With r2SCAN+rVV10//rev-vdW-DF2, we obtain for the reaction Ir(CH3C(O)CC(CH3)O)(acac)2* → Ir(acac)2* + CH3C(O)CC(CH3)O* on Ir(111) (acac: acetylacetonate) (remark: this method puts whole depositions too far uphill) a reaction energy (each species adsorbed separately) of -0.49 eV.